Calculated properties

AsH₄Br (P4/nmm), fixed PH₄Br cell by DFT-LDA -> electron effective mass m* 0.65 m_e
CsK₂TlCl₄ (P2/m) by DFT (r2SCAN) -> electron effective mass m* 0.72 m_e
Ba₄Al₆O₁₂Te (I4̄3m) by mBJ -> electron effective mass m* 0.47 m_e
Ce₂HfO₆ (P3̄m1) by DFT (r2SCAN) (remark: doubtful) -> electron effective mass m* 4.46 m_e
SrO (P6₃/mmc) by DFT-LDA -> electron effective mass m* 0.69 m_e; vs measured: SrO (Fm-3m): electron mass = 0.77 m_e (polaron, Hall mobility)
In4AlP3Sb2 (Imm2) by MS0 -> electron effective mass m* 0.05 m_e
As₄S₃Te₃, isolated sheet, +1.5% equibiaxial in-plane strain by DFT-LDA -> electron effective mass m* 0.11 m_e
tetragonal perovskite KNbO₃ by TPSS (remark: doubtful: the cells may differ in a second way, such as a distortion that only some of them made, so their differences needn't come from the stated change) -> electron effective mass m* 0.41 m_e